## orthorhombic Au₂SrBa₄S₄O₄ (space group Immm)
MACE-MPA-0 (machine-learned potential) results
remark: doubtful: the cell and its end members may not have kept one structure
energy relative to the composition-weighted average of Ba₄SrAu₂O₈ and Ba₄SrAu₂S₈ in their I4/mmm forms: 49.29 meV atom⁻¹